adatom of H on free-standing monolayer WSe2 (2H) under 2% biaxial tension by rev-vdW-DF2 => stable defect charge q (EF = midgap) 1 e
Ti-for-W substitution in a freestanding 2H-phase WS₂ monolayer by rev-vdW-DF2 => stable defect charge q (EF = midgap) -1 e